Calculated properties

α-quartz SiO2 [P3221], Ga on Si's site next to P on Si's site, charge -1, spin 1/2, about C1 symmetry, nucleus: O with 1 P at 1.60 Å and 1 Si at 1.61 Å, 1.6 Å from the atom with the most spin | PBEsol on HSE06 geometries (remark: this charge is never the stable one) | ¹⁷O Fermi contact term -32.7 MHz | anisotropic ¹⁷O hyperfine coupling constant b (A∥ = a + 2b) -4.18 MHz | electric quadrupole interaction constant eQV_zz/h of O-17 -7.21 MHz | spin-up minus spin-down electron count in the atom's Voronoi cell 0.030 electrons
ordered PbZr<sub>0.5</sub>Ti<sub>0.5</sub>O<sub>3</sub> [R3m], substitutional antimony on the titanium site, μ<sub>i</sub> = μ<sub>i</sub>(pure element) for every species | hybrid DFT (HSE06) (remark: a hybrid suits this metal reservoir poorly; not checked against measurements) | E<sub>form</sub> (E<sub>F</sub> at midgap) 5.29 eV | favoured charge state with the Fermi energy at the middle of the band gap 1 e | defect formation energy of the +1 charge state for E<sub>F</sub> at the valence band edge 3.32 eV
Si<sub>0.5</sub>Ge<sub>0.5</sub>(100)-(2×1) with one Cl per dimer atom, etch step (*Si)2GeCl2 → the surface without it + GeCl2(g) (GeCl2 leaving; once the site has reacted with 1 Cl2), four-coordinate germanium site, initial bond distances 2.14 and 2.24 Å to chlorine, 2.37 and 2.46 Å to silicon, 1.22 nm² cell | r2SCAN+rVV10 (remark: includes the strain of a crowded layer; one random arrangement of the alloy) | ΔZPE‡ -0.04 eV | zero-point contribution to ΔE<sub>rxn</sub> to the separated products -0.08 eV
cubic ceria, interstitial silicon atom | DFT (r2SCAN) (remark: a lower state may be missing) | number of singly occupied orbitals in the +4 charge state 0.0 | number of singly occupied orbitals in the +3 charge state 1
interstitial H in amorphous In-Ga-Zn oxide (In:Ga:Zn = 10:1:1), Fermi level at the conduction band minimum, against ½H2 | HISS (remark: a learned potential made the glass; not checked against measurements; some of its traps are shallow in r2SCAN, and may ionise in a larger cell) | formation energy spread (1σ) over sites at charge -1 0.56 eV
slab model of the orthorhombic Pca21 Hf<sub>0.5</sub>Zr<sub>0.5</sub>O<sub>2</sub> (101) surface (free-standing, 12 cation layers), polar c axis, layer-by-layer Hf/Zr ordering, OH⁻ and H⁺ adsorbed on the positive and negative faces respectively, each at 1 per 37 Å² | r2SCAN+rVV10 (remark: not checked against measurements) | average metal–oxygen bond distance for O bonded to 2 cations at the negatively poled surface 1.98 Å | mean Bader charge q<sub>B</sub> of oxygen with 2 cation neighbours at the negatively polarised face -1.25 e | average metal–oxygen bond distance for O bonded to 3 cations at the negatively poled surface 2.15 Å | mean Bader charge q<sub>B</sub> of oxygen with 3 cation neighbours at the negatively polarised face -1.32 e | mean bond distance to the cations for 2-coordinate OH on the negatively polarised face 2.23 Å | average Bader charge of OH coordinated to 2 cations on the negatively polarized surface -0.71 e
aqueous-phase [Cr(H<sub>3</sub>SiO<sub>4</sub>)(H<sub>2</sub>O)<sub>5</sub>]2+, octahedral, quartet, ligand bound by 1 O, protonated at O ×3; ligand, in any protonation state: silicate | ωB97M-V/SMD//B3LYP-D4 with no outer waters | HOMO energy -10.977 eV | energy of the lowest unoccupied molecular orbital (which may be diffuse) -0.032 eV | continuum solvation energy -933.8 kJ mol⁻¹ | dipole moment relative to the centre of mass 16.01 D
corundum (alumina), aluminum-site vacancy, charge 0, spin 3/2, about C3 symmetry, nucleus: O with 3 Al at 1.87 to 1.94 Å, with the most spin, mean of 3 alike | hybrid DFT (HSE06) (remark: the ground state is unsure) | ¹⁷O Fermi contact term -16.2 MHz | anisotropic ¹⁷O hyperfine coupling constant b (A∥ = a + 2b) -40.6 MHz | electric quadrupole interaction constant eQV_zz/h of O-17 -13.1 MHz | nuclear quadrupole coupling asymmetry η 0.22 | spin-up minus spin-down electron count in the atom's Voronoi cell 0.783 electrons | l = 0 projected spin population in the atom's PAW sphere 0.012 electrons
IGZO [P2/m], defect pair of a zinc-site vacancy and an interstitial hydrogen atom, ordered-cation model, N↑ − N↓ equivalent to 1 μB at q = +2 and 0 μB at q = +1 | DD-r2SCAN (remark: such values missed their lab check) | emission FWHM at 0 K for electron capture in charge state +2 0.52 eV
Al(CH<sub>3</sub>)<sub>3</sub>(ads) → Al(CH<sub>3</sub>)<sub>2</sub>(ads) + CH<sub>3</sub>(ads) on CoAl(110) (Al/Co termination, Al precoverage 14.3 nm⁻²), A = 0.91 nm² | harmonic transition-state theory on r2SCAN+rVV10//rev-vdW-DF2 (remark: the same calculation in rev-vdW-DF2 missed its lab check on clean surfaces' barriers; no saddle, as the path falls straight to the products; the slab's lower magnetic state isn't used; may be too fast, as any rise to the separated fragments isn't counted; DFT didn't follow the whole path) | log10 of the reaction probability per incident gas molecule at 300 °C 0.0
NH<sub>2</sub>/NH-terminated β-Si<sub>3</sub>N<sub>4</sub>(0001) (6.0 NH<sub>2</sub> nm⁻², 6.0 NH nm⁻²), reaction N-H* + Hf(MeCp)2Me(OMe) → N-Hf(MeCp)2(OMe)* + CH4 (first ligand exchange), surface supercell of 1.50 nm² | transition-state theory on rev-vdW-DF2//r2SCAN+rVV10 (remark: r2SCAN+rVV10 missed its lab check on barriers) | log10 k (s⁻¹) for barrier crossing from the adsorbed state, 100 °C -7.4 | log10 k (s⁻¹) for barrier crossing from the adsorbed state, 200 °C -3.2 | log10 k (s⁻¹) for barrier crossing from the adsorbed state, 300 °C -0.5 | log10 k (s⁻¹) for barrier crossing from the adsorbed state, 400 °C 1.4
formation of [Zn(C<sub>3</sub>H<sub>4</sub>N<sub>2</sub>)<sub>2</sub>(H<sub>2</sub>O)<sub>4</sub>]²⁺ from [Zn(C<sub>3</sub>H<sub>4</sub>N<sub>2</sub>)(H<sub>2</sub>O)<sub>5</sub>]²⁺ and C<sub>3</sub>H<sub>4</sub>N<sub>2</sub> in aqueous solution with release of H<sub>2</sub>O, ligand, in any protonation state: imidazole | PBE0-D3(BJ)/SMD//B3LYP-D4 with no outer waters (remark: the same calculation in ωB97M-V/SMD missed its lab check; the method's mean absolute error on like measurements is 8.8 log units) | decadic logarithm of the complexation constant at 25 °C 3.3
cobalt disilicide [Fm-3m], freestanding 0.61-nm-thick (111)-oriented thin film, atomic layers: 6, termination: Si on Co (both surfaces), as-cut outer layer spacing: 0.77 Å, adsorbate: F (ordered, top surface), coverage: 8.2 atoms/nm², temperature: 300 K, current direction: [1-21] | PBEsol on rescaled r2SCAN geometries (remark: not checked against measurements) | ballistic conductance per width G/W at -0.2 eV relative to the Fermi level 5.53 G₀/nm | ballistic conductance per width G/W at -0.1 eV relative to the Fermi level 4.84 G₀/nm | ballistic conductance per width G/W at +0.1 eV relative to the Fermi level 4.85 G₀/nm | ballistic conductance per width G/W at +0.2 eV relative to the Fermi level 5.26 G₀/nm
baddeleyite-type hafnium oxide, substitutional rhenium on the hafnium site, charge-state-specific ground-state geometry | DD-r2SCAN (remark: not checked against measurements) | defect relaxation volume for q = 0 0.1 Å^3
gas-phase reaction RuO4 + Si(OH)(CH3)(OSiH3)2 → RuO3(OSi(CH3)(OSiH3)2)(OH), second reactant: a molecular model of a silanol beside a methyl; surface modeled: a low-k organosilicate | transition-state theory with Eckart tunneling on PW6B95-D3(BJ)//ωB97X-D3(BJ) (remark: not checked against measurements) | log10(k<sub>∞</sub>/cm³ molecule⁻¹ s⁻¹) at 100 °C -31.2 | log10(k<sub>∞</sub>/cm³ molecule⁻¹ s⁻¹) at 200 °C -27.9 | log10(k<sub>∞</sub>/cm³ molecule⁻¹ s⁻¹) at 300 °C -25.7 | log10(k<sub>∞</sub>/cm³ molecule⁻¹ s⁻¹) at 400 °C -24.1
CH<sub>3</sub>NCH(ads) → CH<sub>3</sub>N(ads) + CH(ads) on Al<sub>3</sub>Ti(110) with Al termination | optB88-vdW//rev-vdW-DF2 (remark: the same calculation in rev-vdW-DF2 missed its lab check) | reaction barrier measured from the adsorbed reactant 0.55 eV
the aqueous reaction HF + [Si(OH)3(SiH2BH3)]⁻ → SiF(OH)3 + [SiH3(BH3)]⁻, undissociated molecules at 1 mol/L in pure water, no explicit solvent | ωB97M-V/C-PCM//B3LYP-D4 (remark: ωB97M-V favors borates' fluorination far too much, to judge by measurements; continuum solvation is poor at so high a charge) | free-energy change ΔG from reactants to products at 25 °C -163.0 kJ mol⁻¹
amorphous Ta2O5, reaction Ta-O + H2O → Ta-OH + H-O of one molecule with one Ta-O bond, at one 1.92 Å bond picked for a low product, with the attacked Ta bonded to 6 O, and the leaving O to 2 Ta at an angle of 143° to the bond | r2SCAN+rVV10 (remark: a learned potential made the glass; the attacked bond doesn't fully break) | zero-point vibrational energy (ZPVE) correction to the saddle-point energy relative to the free molecule and the gas-free glass 0.02 eV
α-AlF<sub>3</sub>(01-12) carrying one AlF<sub>3</sub> adspecies, reaction Al* + TMEDA(g) → Al(TMEDA)* (TMEDA = tetramethylethylenediamine) at the added Al atom (originally bonded to 5 F), cell area 1.92 nm² | rev-vdW-DF2//r2SCAN+rVV10 (remark: not checked against measurements) | energy change on ligand uptake -2.59 eV
silicon, defect pair of platinum at a substitutional site and an interstitial sodium atom, overall spin moment 1 μB when the defect charge is +2, 0 μB when it is +1 | hybrid DFT (HSE06) (remark: the spin is unsure; the pair isn't bound at some charges; one charge would lose its carrier to a band; other motions may carry the capture; the carrier changes its orbital on the way; such barriers missed their lab check, and real ones can be far lower) | Marcus barrier height for electron trapping at the defect with charge +2 1.74 eV
a-In–Ga–Zn–O with cation ratio In:Ga:Zn = 3:1:2, O atom (bonded to 3 In; 3.44 Å from the defect) at an O vacancy holding two H (charge +2; as one H on metal and a hydroxyl; the missing O was bonded to 2 In and 1 Ga; nearest metals In at 2.1 Å, In at 2.4 Å, Ga at 2.4 Å, Ga at 3.2 Å and Zn at 3.5 Å) | DFT (r2SCAN) (remark: such values missed their lab check; a learned potential made the glass) | ¹⁷O NMR quadrupolar coupling parameter C_Q 4.84 MHz | asymmetry parameter of the nuclear quadrupole interaction 0.27
SiCl_ad on the mixed Ni–Si termination of NiSi(111) already covered by Si adatoms at an areal density of 13.0 nm⁻², A = 1.16 nm² | r2SCAN+rVV10//rev-vdW-DF2 (remark: the same calculation in rev-vdW-DF2 missed its lab check on clean surfaces) | formation energy E<sub>f</sub> with respect to gaseous SiH<sub>4</sub>, HCl and H<sub>2</sub> -1.09 eV | coverage-induced change in adsorption energy from the clean surface (positive if weaker) 0.97 eV
cubic yttrium oxide, substitutional sodium on the yttrium site, Wyckoff 8a site, 6-fold coordinated by O, mean neighbour distance 2.28 Å | hybrid DFT (HSE06) (remark: the host's gap may be too narrow) | (2+/+) charge transition level above the VBM 0.65 eV | (2+/+) charge transition level below the CBM 5.00 eV | (−/2−) charge transition level above the VBM 1.12 eV | (−/2−) charge transition level below the CBM 4.54 eV
CH<sub>3</sub>N adsorbed on Si-terminated t-WSi<sub>2</sub>(112) | rev-vdW-DF2 | q<sub>ads</sub> (Bader) -1.41 e | adsorption-induced work function change at a coverage of one adsorbate per 1.24 nm² -0.31 eV | top harmonic vibrational frequency of the adsorbed species 3000 cm-1
gas-phase dissociation SiH3(hfac) → SiH2(hfac) + H, hfac: hexafluoroacetylacetonato | r2SCAN-D4//ωB97X-D3(BJ) (remark: not checked against measurements) | energy required to break the bond at T = 0 K 1.51 eV
boron arsenide [F-43m], under uniaxial tension along [110], all other stress components relaxed | DFT (PBEsol) (remark: the same calculation in r2SCAN missed its lab check) | ideal strength in tension (first peak of the true stress vs. strain curve) 32.4 GPa
vapor-phase conversion of SiH<sub>3</sub>CH<sub>3</sub> and OH into SiH<sub>3</sub>CH<sub>2</sub> and H<sub>2</sub>O by an abstraction mechanism | r2SCAN-D4//ωB97X-D3(BJ) | enthalpy of reaction at 298 K -72.3 kJ mol⁻¹
wurtzite AlN doped with 41.7% Sc on the cation sites, σ = 0, Al<sub>28</sub>Sc<sub>20</sub>N<sub>48</sub> SQS (one configuration), homogeneous P reversal, wurtzite → h-BN-like → inverted wurtzite | r2SCAN+rVV10 (remark: not checked against measurements; probably an upper bound) | energy barrier to polarisation reversal, ΔE<sub>b</sub> 44.7 meV per formula unit
Sr-doped monoclinic Hf<sub>0.5</sub>Zr<sub>0.5</sub>O<sub>2</sub> (P21/c) with Sr on 6.25% of cation sites and charge-compensating vacancies on 3.12% of O sites, -2% biaxial strain relative to the polar phase's (001) plane, lowest-energy orientation for this phase, one Hf<sub>15</sub>Zr<sub>15</sub>Sr<sub>2</sub>O<sub>62</sub> SQS cell | r2SCAN+rVV10 | lattice parameter β of the monoclinic cell 97.4 degrees | volume per cation site 33.98 Å^3 | average in-plane normal stress, (σ<sub>1</sub> + σ<sub>2</sub>)/2, tension positive -8.5 GPa
the reaction CH3CH2CH3* → CH3CH2CH2* + H* on Mo(110) | harmonic transition-state theory on rev-vdW-DF2 (remark: this method missed its lab check on barriers) | lg(k<sub>fwd</sub>/s⁻¹) at 200 °C 5.6 | lg(k<sub>fwd</sub>/s⁻¹) at 300 °C 6.6 | lg(k<sub>fwd</sub>/s⁻¹) at 400 °C 7.4 | log10(k<sub>rev</sub>/s⁻¹) at 300 °C, per site at unit coverages 0.4 | log10 of the reaction probability per incident gas molecule at 300 °C -5.4
selenium adatom on a single layer of GaSe in vacuum, with no substrate | hybrid DFT (HSE06) (remark: the same atoms are lower as another defect; such values missed their lab check) | (+/0) charge transition level above the VBM 0.30 eV | (+/0) charge transition level below the CBM 2.55 eV | defect level ε(+1/0) with respect to the vacuum level -6.01 eV | (0/−) charge transition level above the VBM 2.72 eV | (0/−) charge transition level below the CBM 0.12 eV | defect level ε(0/-1) with respect to the vacuum level -3.59 eV
GaAs (F-43m) with Ge on 6.25% of the Ga sites (1.4×10²¹ cm⁻³), periodic array of neutral dopants, at the undoped r2SCAN lattice, no spin-orbit coupling | DFT (r2SCAN) (remark: the same calculation in HSE06 missed its lab check; the band is ill-defined at some k-points; the sampled k-points may miss some valleys) | E<sub>F</sub> relative to the VB edge 1.514 eV | blue shift of the absorption edge 0.672 eV